Calculated properties

Q: What does optB88-vdW//rev-vdW-DF2 give for the surface step Rh(CH2CHCH2)(CO)2* + O* → Rh(CH2CHCH2)(CO)* + CO2* on the (111) face of rhodium (remark: this method puts whole depositions too far uphill)?
A: The surface reaction energy ΔE, each adsorbate in its own cell is 0.79 eV.

Task: estimate the RPBE ΔSCF on r2SCAN+rVV10 geometries result for a surface Al atom (bonded to 9 Al, and to C of the adsorbate; 0.1 Å above the adsorbate-free surface's top heavy atom) beside the adsorbed product of the step Mo(CO)6 → Mo(CO)5* + CO* on clean (111) surface of aluminum (adsorbed at an areal density of 0.91/nm²) (remark: its lab check passed, but had no case like this; the product may have lower forms).
Answer: Al 2p3/2 binding energy (referenced to the Fermi level, calibrated to one measured line) 72.93 eV and aluminum 2p3/2 core-electron binding energy shift (ΔCEBE) from the same level in the substrate 0.29 eV

Task: estimate the RPBE on r2SCAN geometries result for an Ga atom dissolved interstitially in amorphous WN (optimized from starting points in the largest free-volume pockets, avg. over sites) (remark: not checked against measurements; a learned potential made the glass; the glass settled further at some sites).
Answer: dissolution energy relative to bulk Ga 1.01 eV

Q: What does binary-encounter-Bethe (BEB) theory on Hartree-Fock orbitals with an ωB97M-V threshold give for gaseous InMe3(PMe3) (name: trimethyl(trimethylphosphine)indium) (remark: not checked against measurements)?
A: The total electron impact ionisation cross-section at 10 eV is 0.814 Å², the total electron impact ionisation cross-section at 12 eV is 1.97 Å², the total electron impact ionisation cross-section at 15 eV is 4.25 Å², the total electron impact ionisation cross-section at 20 eV is 9.91 Å², the total electron impact ionisation cross-section at 30 eV is 18.0 Å² and the total electron impact ionisation cross-section at 50 eV is 24.6 Å².

Q: What does BEEF-vdW on rescaled rev-vdW-DF2 geometries give for substitutional Pt at a lattice site 2.3 Å below the stepped Ru(10-15) surface (remark: the same calculation in rev-vdW-DF2 missed its lab check on pure metals)?
A: The E_sub (Pt replacing Ru, solid Pt and Ru as references) is 0.24 eV and the ΔE_seg (this site minus the equivalent site at 3.9 Å depth) is 0.20 eV.

Task: estimate the binary-encounter-Bethe (BEB) theory on Hartree-Fock orbitals with an ωB97M-V threshold result for gaseous In(NCO)3 (name: tris(isocyanato)indium) (remark: not checked against measurements).
Answer: total electron impact ionisation cross-section at 12 eV 0.103 Å², total electron impact ionisation cross-section at 15 eV 1.07 Å², total electron impact ionisation cross-section at 20 eV 3.19 Å², total electron impact ionisation cross-section at 30 eV 7.73 Å², total electron impact ionisation cross-section at 50 eV 12.6 Å² and total electron impact ionisation cross-section at 70 eV 14.4 Å²

Q: What does RPBE//r2SCAN+rVV10 give for the etch step (*N)SiF3 + HCl(g) → *NH + SiClF3(g) (HCl breaking the last Si-N back bond; once the site has reacted with 2 HF) on amorphous Si3N4 with 4.3 F and 4.3 NH per nm² (at the Si that starts bonded to F at 1.57, F at 1.57, F at 1.58 and N at 1.68 Å, whose 1.68 Å bond breaks, 1.16 nm² cell) (remark: r2SCAN+rVV10 missed its lab check on barriers; its edge-sharing tetrahedra may be unusually reactive; one patch of a glass that a learned potential made; one site of one small amorphous model; the reference surface relaxed to a lower form; the surface is metastable, as it has a lower form)?
A: The reaction barrier measured from the adsorbed initial state is 1.22 eV, the energy of the transition state with respect to the infinitely separated reactants is 1.25 eV and the E(TS) − E(adsorbed products) is 1.33 eV.

Q: What does DD-r2SCAN give for interstitial Mo in monoclinic HfO2 (space group P21/c) (in its lowest form at each charge) (remark: the supercell may bias an open shell's anisotropy; not checked against measurements)?
A: The lowest eigenvalue of the elastic dipole tensor in charge state +2, with the Fermi level at the VBM (positive for lattice expansion) is -4.2 eV, the middle principal elastic dipole moment at charge +2, Fermi level at VBM (sign convention: positive expands the crystal) is 14.7 eV and the P_1 in the +2 charge state for E_F = E_v (elastic dipole principal values ordered P_1 ≥ P_2 ≥ P_3, positive for dilatation of the crystal) is 23.4 eV.

Task: estimate the r2SCAN meta-GGA result for a V_Si center in alpha-quartz SiO2 (space group P3_221, no. 154) (spin-polarized, total moment 1 μB at charge state -1 and 0 μB at charge state -2, not the lowest-energy structure but a metastable one at charge state -2) (remark: one charge is never the lowest (negative U); such values missed their lab check).
Answer: relaxation energy in charge state -1, from the equilibrium geometry of charge state -2 1.07 eV, Huang–Rhys S of the final charge state -1 after a vertical transition at the geometry of charge state -2 35, ħω_eff, charge state q = -1, along the -1/-2 configuration coordinate 23 meV, relaxation energy in charge state -2, from the equilibrium geometry of charge state -1 1.22 eV, Huang–Rhys S of the final charge state -2 after a vertical transition at the geometry of charge state -1 39 and ħω_eff, charge state q = -2, along the -1/-2 configuration coordinate 24 meV

Q: What does r2SCAN meta-GGA give for CoSi2 (space group Fm-3m, no. 225) (C1 (fluorite) structure, hydrostatic pressure held at 8 GPa, pulled along [100] with the remaining stresses relaxed to that hydrostatic state, stress and strain zeroed after pressurization) (remark: run without spin, though a magnetic state lies lower at the highest stress)?
A: The tensile stress (true) at 1% extension is 1.56 GPa, the tensile stress (true) at 2.5% extension is 3.65 GPa, the tensile stress (true) at 5% extension is 6.90 GPa, the tensile stress (true) at 7.5% extension is 9.84 GPa, the tensile stress (true) at 10% extension is 12.5 GPa and the tensile stress (true) at 12.5% extension is 14.8 GPa.

Q: What does r2SCAN + Landauer transport give for the Σ9 (114)[1-10] symmetric tilt grain boundary in rock-salt HfN (remark: this method missed its lab check on pure metals' clean boundaries; may not be converged)?
A: The area-specific resistance is 2.42 fΩ m², the electron reflection coefficient R (mean) is 72.9 % and the Landauer conductance divided by cross-sectional area is 0.3011 ×10¹⁵ S/m².

Task: estimate the PBE0-D3(BJ) result for the gas-phase reaction PH2(iBu) → PH2 + iBu.
Answer: P-L bond length in the reactant (L = leaving ligand, bound through C) 1.851 angstrom, total Mayer-Wiberg bond order to the leaving ligand 1.00, relaxed force constant of the bond that breaks 271 N/m, Bader charge of the leaving ligand in the reactant -0.45 e and unrelaxed electronic dissociation energy 341 kJ/mol

Q: What does PBE0-D3(BJ)//ωB97X-D3(BJ) give for the gas-phase ion-pair formation e⁻ + SiF2(OMe) → SiF(OMe)⁺ + F⁻ + e⁻ (remark: not checked against measurements)?
A: The thermochemical threshold at 0 K is 10.65 eV.

Task: estimate the r2SCAN meta-GGA result for a Zn atom (bonded to 4 O; 3.76 Å from the defect) at an O vacancy holding one H (charge +1; as H on metal; the missing O was bonded to 1 Ga and 3 Zn; nearest metals Ga at 1.9 Å, Zn at 2.1 Å, Zn at 2.7 Å, Zn at 3.3 Å and Zn at 3.4 Å) in underdense amorphous InGaZnO4 of density 5.53 g/cm³ (remark: such values missed their lab check; a learned potential made the glass; the sign means little, as η is near 1).
Answer: C_Q(⁶⁷Zn) 26.2 MHz and EFG asymmetry parameter η 0.93

Q: What does r2SCAN meta-GGA give for an In atom (bonded to 6 O at 2.11 to 2.47 Å) in amorphous oxide with a metal composition of In:Ga:Zn = 4:1:1 (quenched sample no. 1, free of defects) (remark: such values missed their lab check, which had only other elements; a learned potential made the glass)?
A: The ¹¹⁵In NQCC (C_Q) is -182 MHz and the EFG asymmetry parameter η is 0.45.

Task: estimate the r2SCAN+rVV10//rev-vdW-DF2 result for SiBr3N(CH3)2(ads) on Si-terminated WSi2(112), tetragonal phase (remark: the same calculation in rev-vdW-DF2 missed its lab check on binding energies).
Answer: G_ads (harmonic), 10 Pa, 200 °C 0.38 eV, G_ads (harmonic), 10 Pa, 300 °C 0.68 eV and G_ads (harmonic), 10 Pa, 400 °C 0.98 eV